[DFT (PBEsol)] CoNi6Cu (space group P4/mmm), +1.6% uniaxial strain along [001] (remark: doubtful): σ_uniaxial (tensile > 0) = 2.970 GPa